DFT results

| formula | symmetry | theory | remark | ΔEf [eV/atom] |
|---|---|---|---|---|
| Pb2Si2Ge3C | #42 | r²SCAN | doubtful: it includes the strain energy of another functional's geometry | 0.42 |
| FeCoP | #62 | PBEsol | - | -0.66 |